First-principles data

| Compound | Symmetry | Case | Method | Remark | Result |
|---|---|---|---|---|---|
| ordered InAs₀.₅Sb₀.₅ | P1, triclinic | neutral missing As atom (VAs) (site 2 of 2), 32-atom supercell | DFT (r2SCAN) | - | calculated energy separation between the highest filled and lowest empty states 0.000 eV |
| antimony sulfide bromide | Pnma, orthorhombic | neutral S on the Sb site (SSb), 24-atom supercell | r²SCANh | - | calculated energy separation between the highest filled and lowest empty states 0.862 eV; total spin moment m_s of the cell 1 μB; largest on-site spin moment 0.301 μB |
| ordered Cd₀.₇₅Zn₀.₂₅S₀.₂₅Se₀.₇₅ | P3m1, trigonal | As-for-Se substitution (AsSe) (site 2 of 3), on 1 of 12 sublattice sites | DFT (LDA) | doubtful: the moment doesn't fit the electron count, so bands are partly filled on this k-mesh | calculated energy separation between the highest filled and lowest empty states 0.000 eV |
| LiSn2BiSe4 | P2/m | neutral Bi-on-Sn antisite (site 1 of 2), 32-atom cell | DFT (r2SCAN) | - | calculated energy separation between the highest filled and lowest empty states 0.000 eV |
| InGa₅PSb₅ | P3m1, trigonal | Zn-for-Ga substitution (ZnGa) (site 1 of 5), on 1 of 20 sublattice sites | hybrid DFT (HSE06) | - | calculated energy separation between the highest filled and lowest empty states 0.000 eV |
| MgZn₅SeTe₅ | P3m1, trigonal | Au-for-Mg substitution (AuMg), on 1 of 4 sublattice sites | DSH | - | calculated energy separation between the highest filled and lowest empty states 0.000 eV |
| Mg3Pb4S7 | R-3m | - | r²SCAN+rVV10 | - | calculated energy separation between the highest filled and lowest empty states 0.171 eV |
| chalcopyrite In₀.₅Ga₀.₅Sb | - | Si-for-In substitution (SiIn), on 1 of 8 sublattice sites | vdW-DF-C09 | - | calculated energy separation between the highest filled and lowest empty states 0.000 eV |